Calculations on thermal ALD of TiSi2 on Si/Ti-terminated C54-TiSi2(131) (axes a < b < c) from TiBr4, then SiH4 (doses: 10 Pa for 2 s then 100 Pa for 10 s, with 5 s purges) with a mean-field microkinetic model on RPBE//rev-vdW-DF2 (worse than guessing on published processes) (remark: this model missed its lab check; some by-products' volatility is assumed; saturation is unsure, as dense layers rebuild the surface; self-limited growth) yield a net Si growth per cycle (300 °C) of 0.32 atoms/nm² and a net Ti growth per cycle (300 °C) of 0.16 atoms/nm².
Calculations on thermal ALD of Ti5Si3 on Si/Ti-terminated Ti5Si3(0001) from Ti(N(CH3)2)2Cl2, then SiH2I2 (doses: 10 Pa for 2 s then 100 Pa for 10 s, with 5 s purges) with a mean-field microkinetic model on r2SCAN+rVV10//rev-vdW-DF2 (worse than guessing on published processes) (remark: this model missed its lab check; growth from the precursor alone may be false; the model has no sink for the precursor's carbon, so any that stays limits growth; some by-products' volatility is assumed; no growth of Ti5Si3; that may be false, as this functional puts deposition too far uphill) yield a net Si growth per cycle (100 °C) of 0.00 atoms/nm² and a net Ti growth per cycle (100 °C) of 0.00 atoms/nm².
With a mean-field microkinetic model on rev-vdW-DF2 (worse than guessing on published processes), we obtain for thermal ALD of TaSi2 on Si-terminated TaSi2(10-12) from TaH3Cp2, then SiH3N(CH3)2 (doses: 10 Pa for 2 s then 100 Pa for 10 s, with 5 s purges) (remark: this model missed its lab check; the model has no sink for the precursor's carbon, so any that stays limits growth; saturation is unsure, as dense layers rebuild the surface; no growth of TaSi2, with solid SiC favoured; that may be false, as this functional puts deposition too far uphill) a net Si growth per cycle (100 °C) of 0.00 atoms/nm², a net Ta growth per cycle (100 °C) of 0.00 atoms/nm², a net Si growth per cycle (200 °C) of 0.00 atoms/nm², a net Ta growth per cycle (200 °C) of 0.00 atoms/nm², a net Si growth per cycle (300 °C) of 0.00 atoms/nm² and a net Ta growth per cycle (300 °C) of 0.00 atoms/nm².
With a mean-field microkinetic model on rev-vdW-DF2 (worse than guessing on published processes), we obtain for thermal ALD of ZrSi2 on Si-terminated ZrSi2(021) (axes c < a < b) from Zr(N(CH3)2)3Cp, then SiH3CH3 (doses: 10 Pa for 2 s then 100 Pa for 10 s, with 5 s purges) (remark: this model missed its lab check; the model has no sink for the precursor's carbon, so any that stays limits growth; no growth of ZrSi2, with solid Si3N4 favoured; that may be false, as this functional puts deposition too far uphill) a net Si growth per cycle (200 °C) of 0.00 atoms/nm² and a net Zr growth per cycle (200 °C) of 0.00 atoms/nm².
Calculations on thermal TiSi ALD on Si-terminated TiSi(210) (b < c < a) using a Ti(C₆H₆)₂/SiH₂Cl₂ pulse sequence (doses: 10 Pa for 2 s then 100 Pa for 10 s, with 5 s purges) with a mean-field microkinetic model on rev-vdW-DF2 (worse than guessing on published processes) (remark: this model missed its lab check; the model has no sink for the precursor's carbon, so any that stays limits growth; some by-products' volatility is assumed; no growth of TiSi, with solid SiC favoured; that may be false, as this functional puts deposition too far uphill) yield a net Si growth per cycle (100 °C) of 0.00 atoms/nm², a net Ti growth per cycle (100 °C) of 0.00 atoms/nm², a net Si growth per cycle (200 °C) of 0.00 atoms/nm², a net Ti growth per cycle (200 °C) of 0.00 atoms/nm², a net Si growth per cycle (300 °C) of 0.00 atoms/nm² and a net Ti growth per cycle (300 °C) of 0.00 atoms/nm².
With a mean-field microkinetic model on r2SCAN+rVV10//rev-vdW-DF2 (worse than guessing on published processes), we obtain for thermal ALD of NiSi2 on Si-terminated NiSi2(111) from NiCl2, then Si2H6 (doses: 10 Pa for 2 s then 100 Pa for 10 s, with 5 s purges) (remark: this model missed its lab check; growth may be false or begin too cold, as the functionals may put it too far downhill; growth from the precursor alone may be false; some by-products' volatility is assumed; saturation is unsure, as dense layers rebuild the surface; no growth of NiSi2) a net Si growth per cycle (100 °C) of 0.00 atoms/nm².
Calculations on W(CO)₆/Si₃H₈ thermal ALD of WSi₂ (W(CO)₆ dosed first) on Si-terminated t-WSi₂(112) (t = tetragonal) (doses: 10 Pa for 2 s then 100 Pa for 10 s, with 5 s purges) with a mean-field microkinetic model on r2SCAN+rVV10//rev-vdW-DF2 (worse than guessing on published processes) (remark: this model missed its lab check; growth from the precursor alone may be false; the model has no sink for the precursor's carbon, so any that stays limits growth; saturation is unsure, as dense layers rebuild the surface; unlimited, CVD-like growth from an endless supply of gas, with solid C favoured; not yet steady) yield a net Si growth per cycle (400 °C) of 27 atoms/nm² and a net W growth per cycle (400 °C) of 13 atoms/nm².